Computed values

Q: What does r²SCAN+rVV10 give for H2 adsorbed on amorphous HfO2 with 6.7 OH per nm² on which Ru(chd)(CO)3 has adsorbed as Ru(chd)(CO)2* with release of CO (surface cell area 1.19 nm²) (remark: one patch of a glass that a learned potential made)?
A: The shortest distance from the molecule's H to the surface's H is 2.27 Å and the net Bader charge of the adsorbed molecule is 0.00 e.

Task: estimate the transition-state theory on HSE06-D3(BJ)//r²SCAN+rVV10 result for the reaction RuCpEt(CO)2 → Ru(C5H5)Et(CO)* + CO (RuCpEt(CO)2 = dicarbonyl(cyclopentadienyl)(ethyl)ruthenium) at a full inhibitor layer of acetic acid (bound by AcOH + OH* → C2H3O2* + H2O; 3.4 per nm²) on amorphous SiO2 with 4.1 OH per nm² (1.45 nm² cell, gas at 10 Pa) (remark: not checked against measurements; one patch of a glass that a learned potential made; the separated products may be too high; the slab has a lower form; with estimated vibrations).
Answer: Arrhenius activation energy of desorption of the gaseous product (250 °C) 0.22 eV and log10 of the rate constant of desorption of the gaseous product in s⁻¹ (250 °C) 12.2

Q: What does transition-state theory on r²SCAN+rVV10 give for the reaction Ru(EtCp)2 → C14H17Ru* + H* (by C-H scission, on the surface's metal atoms; Ru(EtCp)2 = bis(ethylcyclopentadienyl)ruthenium) at a full inhibitor layer of benzaldehyde (bound by benzaldehyde → benzaldehyde*; 2.2 per nm²) on clean TiN(100) surface (1.78 nm² supercell, gas pressure 10 Pa) (remark: not checked against measurements; from a constrained structure, not a true saddle; with estimated vibrations)?
A: The Arrhenius activation energy of the reaction from the adsorbed state (250 °C) is 1.75 eV, the log10 of the prefactor of the reaction from the adsorbed state in s⁻¹ (250 °C) is 13.5, the log10 of the rate constant of the reaction from the adsorbed state in s⁻¹ (250 °C) is -3.3 and the log10 of the reaction probability per collision (250 °C) is -14.2.

Task: estimate the optB88-vdW//r²SCAN+rVV10 result for an inhibitor layer of butanethiol (bound by BuSH → C4H9S* + ½ H2) on (110) face of tungsten with a half monolayer of atomic oxygen adsorbed in threefold hollow positions (2×1 periodicity) (surface cell area 1.70 nm²) (remark: r2SCAN+rVV10 missed its lab check on layers' densities and losses).
Answer: reaction energy per added molecule (from 0 to 0.6 per nm²) -2.05 eV